Simulation summary

Task: estimate the LDA result for monoclinic HfO$_{2}$, space group P21/c, doped with calcium (3.12% of cation sites) and containing 1.56% compensating oxygen vacancies (in-plane cell vectors of the polar phase's (001) plane scaled by +1% biaxial strain, own orientation of lowest energy, one special quasi-random Hf$_{31}$CaO$_{63}$ cell) (remark: not checked against measurements).
Answer: energy difference from the polar Pca2_1 film, E − E$_{film}$(Pca2_1) -43.2 meV per formula unit

Q: What does PBEsol give for HfO$_{2}$:Sr (Pca2₁, 3.12% cation-site substitution, 1.56% of O sites vacant for charge balance) (in-plane cell vectors of the polar phase's (111) plane scaled by +2% biaxial strain, own orientation of lowest energy, one special quasi-random Hf$_{31}$SrO$_{63}$ cell) (remark: not checked against measurements)?
A: The energy difference from the polar Pca2_1 film, E − E$_{film}$(Pca2_1) is 0.0 meV per formula unit.

Task: estimate the PBEsol result for monoclinic (P21/c) HfO2 with Ba on 3.12% of the cation sites and compensating vacancies on 1.56% of the O sites (clamped to the polar phase's (111) plane at -1% biaxial strain, in its own lowest orientation, one quasi-random Hf31BaO63 cell) (remark: not checked against measurements).
Answer: energy difference from the polar Pca2_1 film, E − E$_{film}$(Pca2_1) 29.9 meV per formula unit

Q: What does PBEsol give for polar orthorhombic (Pca21) HfO$_{2}$ (film constrained in plane to the (001) net of the polar phase, biaxially strained by -1%, in its own energetically favored orientation) (remark: not checked against measurements)?
A: The energy difference from the polar Pca2_1 film, E − E$_{film}$(Pca2_1) is 0.0 meV per formula unit.

Q: What does LDA give for polar orthorhombic (Pca21) ZrO2 with Ce on 6.25% of the cation sites (clamped to the polar phase's (111) plane at +3% biaxial strain, in its own lowest orientation, one quasi-random Zr30Ce2O64 cell) (remark: not checked against measurements)?
A: The energy difference from the polar Pca2_1 film, E − E$_{film}$(Pca2_1) is 0.0 meV per formula unit.

Task: estimate the HSE06 on r²SCAN+rVV10 geometries result for HfO$_{2}$:Al (Pca2₁, 6.25% cation-site substitution, 1.56% of O sites vacant for charge balance) (in-plane cell vectors of the polar phase's (001) plane scaled by 0% biaxial strain, own orientation of lowest energy, one special quasi-random Hf$_{30}$Al$_{2}$O$_{63}$ cell) (remark: not checked against measurements).
Answer: energy difference from the polar Pca2_1 film, E − E$_{film}$(Pca2_1) 0.0 meV per formula unit

Task: estimate the HSE06 on r²SCAN+rVV10 geometries result for tetragonal (P42/nmc) Hf0.5Zr0.5O2 with La on 6.25% of the cation sites and compensating vacancies on 1.56% of the O sites (clamped to the polar phase's (111) plane at -2% biaxial strain, in its own lowest orientation, one quasi-random Hf15Zr15La2O63 cell) (remark: the same calculation in r2SCAN+rVV10 missed its lab check; the tetragonal cell is distorted, and is tetragonal only on average).
Answer: energy difference from the polar Pca2_1 film, E − E$_{film}$(Pca2_1) -19.9 meV per formula unit

Task: estimate the LDA result for Ce-substituted Pca2₁ HfO$_{2}$, 6.25% of cation sites (in-plane cell vectors of the polar phase's (001) plane scaled by -1% biaxial strain, own orientation of lowest energy, one special quasi-random Hf$_{30}$Ce$_{2}$O$_{64}$ cell) (remark: not checked against measurements).
Answer: energy difference from the polar Pca2_1 film, E − E$_{film}$(Pca2_1) 0.0 meV per formula unit

Task: estimate the LDA result for tetragonal (P42/nmc) Hf0.5Zr0.5O2 with Gd on 6.25% of the cation sites and compensating vacancies on 1.56% of the O sites (clamped to the polar phase's (111) plane at -1% biaxial strain, in its own lowest orientation, one quasi-random Hf15Zr15Gd2O63 cell) (remark: the same calculation in r2SCAN+rVV10 missed its lab check).
Answer: energy difference from the polar Pca2_1 film, E − E$_{film}$(Pca2_1) -5.5 meV per formula unit

Task: estimate the r²SCAN+rVV10 result for Ti:HfO$_{2}$ in the non-polar Pbcn phase, 6.25% Ti on cation sites (in-plane cell vectors of the polar phase's (111) plane scaled by +3% biaxial strain, own orientation of lowest energy, one special quasi-random Hf$_{30}$Ti$_{2}$O$_{64}$ cell) (remark: not checked against measurements).
Answer: energy difference from the polar Pca2_1 film, E − E$_{film}$(Pca2_1) 12.2 meV per formula unit

Q: What does HSE06 on r²SCAN+rVV10 geometries give for ZrO$_{2}$:Ba (Pca2₁, 3.12% cation-site substitution, 1.56% of O sites vacant for charge balance) (in-plane cell vectors of the polar phase's (111) plane scaled by 0% biaxial strain, own orientation of lowest energy, one special quasi-random Zr$_{31}$BaO$_{63}$ cell) (remark: not checked against measurements)?
A: The energy difference from the polar Pca2_1 film, E − E$_{film}$(Pca2_1) is 0.0 meV per formula unit.

Task: estimate the r²SCAN+rVV10 result for antipolar orthorhombic (Pbca) ZrO2 with Ge on 6.25% of the cation sites (clamped to the polar phase's (111) plane at -2% biaxial strain, in its own lowest orientation, one quasi-random Zr30Ge2O64 cell) (remark: not checked against measurements).
Answer: energy difference from the polar Pca2_1 film, E − E$_{film}$(Pca2_1) -7.3 meV per formula unit